AgCuS [Ima2] by HSE06+D3(BJ) => absorption edge at α = 10 μm⁻¹ 2.426 eV, reflectance R at λ = 589 nm 28.80 %, n(589 nm) 3.308, k (589 nm) 0.160, n(193 nm) 1.962, k (193 nm) 1.517
Y2SiCrO8 [I-4, tetragonal] by HSE06 => absorption edge at α = 10 μm⁻¹ 2.452 eV, reflectance R at λ = 589 nm 21.79 %, n(589 nm) 2.728, k (589 nm) 0.234, n(193 nm) 1.814, k (193 nm) 0.679
Ba$_{2}$ScBiSn$_{2}$O$_{9}$ [Cmmm, no. 65] by mTASK => absorption edge at α = 10 μm⁻¹ 3.921 eV, reflectance R at λ = 589 nm 13.31 %, n(589 nm) 2.149, k (589 nm) 0.000, n(193 nm) 1.837, k (193 nm) 1.040
SiCl4 [I-43m], at 1 GPa by HSE06+D3 => absorption edge at α = 10 μm⁻¹ 7.882 eV, reflectance R at λ = 589 nm 5.483 %, n(589 nm) 1.611, k (589 nm) 0.000, n(193 nm) 1.827, k (193 nm) 0.000
SrRu$_{2}$S$_{6}$ [P$\bar{3}$1m, no. 162] by r2SCAN => absorption edge at α = 10 μm⁻¹ 1.038 eV, reflectance R at λ = 589 nm 41.02 %, n(589 nm) 3.625, k (589 nm) 1.787, n(193 nm) 1.845, k (193 nm) 1.384
Ag$_{2}$MnSO$_{6}$ [R3, no. 146] by HSE06 => absorption edge at α = 10 μm⁻¹ 3.462 eV, reflectance R at λ = 589 nm 16.61 %, n(589 nm) 2.376, k (589 nm) 0.000, n(193 nm) 1.918, k (193 nm) 1.122
Cs2RbAsF6 [Fm-3m] by PBEsol => absorption edge at α = 10 μm⁻¹ 4.518 eV, reflectance R at λ = 589 nm 6.856 %, n(589 nm) 1.710, k (589 nm) 0.000, n(193 nm) 1.702, k (193 nm) 0.008
Mg$_{2}$CuGaSe$_{4}$ [I$\bar{4}$, no. 82], pressurized to 4 GPa by r2SCAN => absorption edge at α = 10 μm⁻¹ 2.680 eV, reflectance R at λ = 589 nm 21.79 %, n(589 nm) 2.744, k (589 nm) 0.127, n(193 nm) 2.761, k (193 nm) 1.793
Al4CO4 [Cmc21] by DD-RSH-CAM => absorption edge at α = 10 μm⁻¹ 7.292 eV, reflectance R at λ = 589 nm 6.465 %, n(589 nm) 1.682, k (589 nm) 0.000, n(193 nm) 1.938, k (193 nm) 0.000 [measured: Al4CO4 (orthorhombic): refractive index = 2.01 (at 589 nm, greatest principal value)]
BaSc$_{2}$Te$_{4}$O$_{12}$ [P$\bar{1}$, no. 2] by HSE06 => absorption edge at α = 10 μm⁻¹ 5.038 eV, reflectance R at λ = 589 nm 10.30 %, n(589 nm) 1.945, k (589 nm) 0.000, n(193 nm) 2.423, k (193 nm) 0.799
TiZrO$_{4}$ [C2/m, no. 12], -3% [001] uniaxial strain by r2SCAN => absorption edge at α = 10 μm⁻¹ 3.826 eV, reflectance R at λ = 589 nm 15.51 %, n(589 nm) 2.299, k (589 nm) 0.000, n(193 nm) 2.264, k (193 nm) 1.150 [measured: TiZrO4 (Pbcn): refractive index = 2.2 (film, at 500 nm)]
BaAl$_{2}$HfO$_{6}$ [R$\bar{3}$, no. 148] by r2SCAN => absorption edge at α = 10 μm⁻¹ 6.029 eV, reflectance R at λ = 589 nm 8.206 %, n(589 nm) 1.803, k (589 nm) 0.000, n(193 nm) 2.278, k (193 nm) 0.368
CaAg$_{2}$S$_{2}$ [P$\bar{3}$m1, no. 164], pressurized to 20 GPa by LDA => absorption edge at α = 10 μm⁻¹ 2.869 eV, reflectance R at λ = 589 nm 27.65 %, n(589 nm) 3.191, k (589 nm) 0.279, n(193 nm) 2.006, k (193 nm) 1.676
Ruddlesden-Popper Ba2SnO4 [I4/mmm] by r2SCAN => absorption edge at α = 10 μm⁻¹ 4.607 eV, reflectance R at λ = 589 nm 11.85 %, n(589 nm) 2.050, k (589 nm) 0.000, n(193 nm) 2.516, k (193 nm) 0.739
CuGa$_{4}$AlTe$_{8}$ [P$\bar{4}$2m, no. 111], -3% [001] uniaxial strain by PBEsol => absorption edge at α = 10 μm⁻¹ 1.319 eV, reflectance R at λ = 589 nm 38.59 %, n(589 nm) 3.907, k (589 nm) 1.170, n(193 nm) 1.216, k (193 nm) 2.234
ScBiO$_{4}$ [Cmmm, no. 65], (010) biaxial strain, ε$_{∥}$ = +1%, ε$_{⊥}$ = 0 by GW (G0W0 from HSE06) => absorption edge at α = 10 μm⁻¹ 3.438 eV, reflectance R at λ = 589 nm 14.76 %, n(589 nm) 2.248, k (589 nm) 0.000, n(193 nm) 2.158, k (193 nm) 0.493
chalcopyrite CuBSe$_{2}$, (100) biaxial strain, ε$_{∥}$ = +1%, ε$_{⊥}$ = 0 by r2SCAN => absorption edge at α = 10 μm⁻¹ 2.626 eV, reflectance R at λ = 589 nm 30.48 %, n(589 nm) 3.466, k (589 nm) 0.009, n(193 nm) 2.686, k (193 nm) 1.818
Al$_{2}$S$_{3}$ (dialuminum trisulfide) [Pna2$_{1}$, no. 33] by DD-r2SCANH => absorption edge at α = 10 μm⁻¹ 4.491 eV, reflectance R at λ = 589 nm 17.97 %, n(589 nm) 2.472, k (589 nm) 0.000, n(193 nm) 3.391, k (193 nm) 1.204
Zn$_{5}$HgSe$_{3}$Te$_{3}$ [P3m1, no. 156], pressurized to 1 GPa by HSE06 => absorption edge at α = 10 μm⁻¹ 3.243 eV, reflectance R at λ = 589 nm 23.31 %, n(589 nm) 2.855, k (589 nm) 0.174, n(193 nm) 2.319, k (193 nm) 2.145
SrCaS$_{4}$ [P4/nbm, no. 125] by HSE12s => absorption edge at α = 10 μm⁻¹ 3.748 eV, reflectance R at λ = 589 nm 16.98 %, n(589 nm) 2.402, k (589 nm) 0.000, n(193 nm) 2.130, k (193 nm) 1.772
Ga$_{2}$Al$_{3}$P$_{5}$ [Cm, no. 8], -1.5% [100] uniaxial strain by r2SCAN => absorption edge at α = 10 μm⁻¹ 3.496 eV, reflectance R at λ = 589 nm 26.80 %, n(589 nm) 3.147, k (589 nm) 0.000, n(193 nm) 1.634, k (193 nm) 3.049
HfTa$_{2}$WO$_{10}$ [P4, no. 75], pressurized to 10 GPa by MS-PBEl => absorption edge at α = 10 μm⁻¹ 4.002 eV, reflectance R at λ = 589 nm 16.50 %, n(589 nm) 2.368, k (589 nm) 0.000, n(193 nm) 2.538, k (193 nm) 1.208
SrPbMgH6 [P3m1], +2.4% shear strain between [0001] and [1-100] by TM => absorption edge at α = 10 μm⁻¹ 3.006 eV, reflectance R at λ = 589 nm 24.84 %, n(589 nm) 2.987, k (589 nm) 0.000, n(193 nm) 1.533, k (193 nm) 1.703
cubic lanthanum gallium oxide by TPSSh => absorption edge at α = 10 μm⁻¹ 5.081 eV, reflectance R at λ = 589 nm 14.89 %, n(589 nm) 2.257, k (589 nm) 0.000, n(193 nm) 2.455, k (193 nm) 0.967